Task: estimate the transition-state theory with Eckart tunneling on ωB97M-V//ωB97X-D3(BJ) result for the gas-phase protolysis Pt(acac)2 + HCOOH → Pt(HCOO)(acac) + Hacac (Hacac: acetylacetone (enol), acac: acetylacetonate) (remark: this method missed its lab check on rates; part of the path wasn't followed, so the barrier may be higher).
Answer: log10 of the reaction probability per collision (100 °C, high-pressure limit) -10.3, log10 of the reaction probability per collision (200 °C, high-pressure limit) -9.2, log10 of the reaction probability per collision (300 °C, high-pressure limit) -8.4 and log10 of the reaction probability per collision (400 °C, high-pressure limit) -7.9

Task: estimate the transition-state theory with Eckart tunneling on ωB97M-V//ωB97X-D3(BJ) result for the vapor-phase ligand metathesis of WCl$_6$ with Si$_2$H$_6$ giving WHCl$_5$ and SiH$_3$SiH$_2$Cl (remark: not checked against measurements; part of the path wasn't followed, so the barrier may be higher).
Answer: log10 of the reaction probability per collision (100 °C, high-pressure limit) -15.3, log10 of the reaction probability per collision (200 °C, high-pressure limit) -13.0, log10 of the reaction probability per collision (300 °C, high-pressure limit) -11.5 and log10 of the reaction probability per collision (400 °C, high-pressure limit) -10.4

Q: What does transition-state theory on HSE06-D3(BJ)//r2SCAN+rVV10 give for the reaction [C4H9S]* + MoCl5 → Cl* + [C4H9S]MoCl4 at a full inhibitor layer of butanethiol (bound by BuSH + OH* → C4H9S* + H2O; 3.1 per nm²) on OH-terminated amorphous Ta$_2$O$_5$ (4.7 OH nm⁻²) (lateral cell area 1.27 nm², under 10 Pa of gas) (remark: not checked against measurements; a higher saddle may lie on the way; from a constrained structure, not a true saddle; one patch of a glass that a learned potential made; other bonds change too; the products lie above the transition state; the slab has a lower form; with estimated vibrations)?
A: The log10 of the reaction probability per collision (400 °C) is 0.0.

Q: What does transition-state theory with Eckart tunneling on ωB97M-V//ωB97X-D3(BJ) give for gas-phase H$_2$O activation by Ir(CH$_2$CHCH$_2$)(CO)$_3$ through oxidative addition to yield IrH(CH$_2$CHCH$_2$)(OH)(CO)$_3$ (remark: this method missed its lab check on rates; may be far slower at low pressure)?
A: The log10 of the reaction probability per collision (100 °C, high-pressure limit) is -29.8, the log10 of the reaction probability per collision (200 °C, high-pressure limit) is -24.5, the log10 of the reaction probability per collision (300 °C, high-pressure limit) is -21.0 and the log10 of the reaction probability per collision (400 °C, high-pressure limit) is -18.4.

Task: estimate the transition-state theory with Eckart tunneling on ωB97M-V//ωB97X-D3(BJ) result for the reaction MoOCl$_4$(g) + SiH$_3$N(CH$_3$)$_2$(g) → MoO(N(CH$_3$)$_2$)Cl$_3$(g) + SiH$_3$Cl(g) (remark: not checked against measurements).
Answer: log10 of the reaction probability per collision (100 °C, high-pressure limit) -10.3, log10 of the reaction probability per collision (200 °C, high-pressure limit) -9.6, log10 of the reaction probability per collision (300 °C, high-pressure limit) -9.1 and log10 of the reaction probability per collision (400 °C, high-pressure limit) -8.8

Task: estimate the transition-state theory with Eckart tunneling on ωB97M-V//ωB97X-D3(BJ) result for the gas-phase reaction Zr(N(CH3)2)4 + cyclo[NHSiH2NHSiH2] → Zr(cyclo[NSiH2NHSiH2])(N(CH3)2)3 + HN(CH3)2 (second reactant: a molecular model of a silazane ring of two Si; surface modeled: silicon nitride) (remark: not checked against measurements; a structure keeps a stray imaginary mode; overstated, as the saddle lies below the reactants).
Answer: log10 of the reaction probability per collision (100 °C, high-pressure limit) -5.9, log10 of the reaction probability per collision (200 °C, high-pressure limit) -6.0, log10 of the reaction probability per collision (300 °C, high-pressure limit) -6.0 and log10 of the reaction probability per collision (400 °C, high-pressure limit) -6.0

Q: What does transition-state theory on optB88-vdW//r2SCAN+rVV10 give for the reaction O-H* + Hf(OtBu)4 → O-Hf(OtBu)3* + tBuOH (Hf(OtBu)4 = tetrakis(tert-butoxo)hafnium) on model native oxide of Mo: a-MoO$_3$, 4.1 OH nm⁻² (lateral cell area 1.46 nm², under 10 Pa of gas) (remark: r2SCAN+rVV10 missed its lab check on sticking probabilities; an upper limit; no saddle was found; one patch of a glass that a learned potential made; with estimated vibrations)?
A: The log10 of the reaction probability per collision (250 °C) is 0.0.

Q: What does transition-state theory on rev-vdW-DF2//r2SCAN+rVV10 give for the reaction HfCp(NMe2)3 → C11H22HfN3* + H* (by C-H scission; HfCp(NMe2)3 = (cyclopentadienyl)tris(dimethylamido)hafnium) at a full inhibitor layer of CF3COOH (bound by CF3COOH → C2OF3* + O* + ½ H2; 3.4 per nm²), less one molecule per cell, on bare W(110) (1.48 nm² cell, gas at 10 Pa) (remark: not checked against measurements; with estimated vibrations)?
A: The log10 of the reaction probability per collision (250 °C) is 0.0.

Task: estimate the transition-state theory with Eckart tunneling on ωB97M-V//ωB97X-D3(BJ) result for the reaction of TiF$_4$ with CH$_3$OH to form Ti(CH$_3$O)F$_3$ and HF in the gas phase (remark: this method missed its lab check on rates).
Answer: log10 of the reaction probability per collision (100 °C, high-pressure limit) -7.0, log10 of the reaction probability per collision (200 °C, high-pressure limit) -6.4, log10 of the reaction probability per collision (300 °C, high-pressure limit) -6.1 and log10 of the reaction probability per collision (400 °C, high-pressure limit) -5.8

Q: What does transition-state theory with Eckart tunneling on ωB97M-V//ωB97X-D3(BJ) give for the gas-phase ligand exchange TiCpCl3 + AlH3 → TiHCpCl2 + AlH2Cl (remark: not checked against measurements; in ωB97M-V at 300 °C it's limited by collisions, so only an upper bound; overstated, as the saddle lies below the reactants)?
A: The log10 of the reaction probability per collision (100 °C, high-pressure limit) is 0.0, the log10 of the reaction probability per collision (200 °C, high-pressure limit) is 0.0, the log10 of the reaction probability per collision (300 °C, high-pressure limit) is 0.0 and the log10 of the reaction probability per collision (400 °C, high-pressure limit) is -0.3.

Q: What does transition-state theory on HSE06-D3(BJ)//r2SCAN+rVV10 give for the reaction N-H* + Ru(EtCp)(dmpd) → N-Ru(EtCp)* + Hdmpd (Ru(EtCp)(dmpd) = (2,4-dimethylpentadienyl)(ethylcyclopentadienyl)ruthenium) at a full inhibitor layer of acetylacetone (enol) (bound by Hacac + NH2* → C5H7O2* + NH3; 3.4 per nm²), less one molecule per cell, on amorphous Si$_3$N$_4$ with 4.3×10¹⁴ cm⁻² NH$_2$ and 4.3×10¹⁴ cm⁻² NH (lateral cell area 1.16 nm², under 10 Pa of gas) (remark: not checked against measurements; a higher saddle may lie on the way; from a constrained structure, not a true saddle; its edge-sharing tetrahedra may be unusually reactive; one patch of a glass that a learned potential made; the constraint may raise the top; the slab has a lower form; with estimated vibrations)?
A: The log10 of the reaction probability per collision (250 °C) is -28.5.

Q: What does transition-state theory with Eckart tunneling on ωB97M-V//ωB97X-D3(BJ) give for the gas-phase reaction CH3CH2SH + cyclo[OSiH2OSiH2] → CH3CH2SSiH2OSiH2OH (second reactant: a molecular model of a siloxane ring of two Si; surface modeled: silica) (remark: not checked against measurements)?
A: The log10 of the reaction probability per collision (100 °C, high-pressure limit) is -16.7, the log10 of the reaction probability per collision (200 °C, high-pressure limit) is -14.3, the log10 of the reaction probability per collision (300 °C, high-pressure limit) is -12.8 and the log10 of the reaction probability per collision (400 °C, high-pressure limit) is -11.6.